Simulation summary

Fe2Gd2I (P6_3/mmc, #194)
functional: r²SCAN
crystal density: 7.42 g/cc
energy relative to the most stable decomposition products: 16 meV/atom
E_coh per atom: 4.17 eV per atom
DOS at the Fermi level: 0.68 per eV per atom

BNa3P2 (P2_1/c, #14)
functional: r2SCAN+rVV10
crystal density: 1.74 g/cc
energy relative to the most stable decomposition products: 26 meV/atom
E_coh per atom: 3.25 eV per atom
experiment: density 1.696 g/cm³ (monoclinic, single crystal, X-ray density)